Computed values

| Crystal | System | Theory | Remark | Activation barrier relative to the adsorbed reactants [eV] | TS energy relative to isolated reactants [eV] | Reverse activation energy [eV] | Overall energy barrier (largest rise from any state to a later one) [eV] |
|---|---|---|---|---|---|---|---|
| low-cristobalite SiO2(101) carrying 4.9 single silanol (≡Si–OH) sites per nm² | etch step (*O)3SiF + PF5(g) → (*O)2SiF2 + *OPF4 (PF5 breaking the Si-O back bond), lateral cell size: 1.63 nm² | r2SCAN+rVV10 | this method missed its lab check on barriers | 1.06 | 0.74 | 0.35 | 1.06 |